DFT results

Q: What does r2SCAN+D3(BJ) give for p-chloranil (C6Cl4O2) (-0.75% biaxial strain in the (001) plane) (remark: doubtful)?
A: The hole conductivity effective mass (directional harmonic mean) is 2.525 m_e.

Q: What does r2SCAN+SOC give for monoclinic LiLu2NbO6 (space group P21/c) (-0.8% biaxial strain in the (010) plane) (remark: doubtful)?
A: The hole conductivity effective mass (directional harmonic mean) is 3.070 m_e.

Task: estimate the PBEsol result for orthorhombic ordered MgTe0.2Se0.8 (space group Immm) (+1% biaxial strain in the (100) plane).
Answer: hole conductivity effective mass (directional harmonic mean) 0.410 m_e, E_strained − E_unstrained 1.644 meV per atom and mean in-plane normal stress in the tension-positive convention 1.264 GPa

Task: estimate the r2SCAN+D3(BJ) result for CTe2 (space group Pbcn) (remark: doubtful).
Answer: hole conductivity effective mass (directional harmonic mean) 0.392 m_e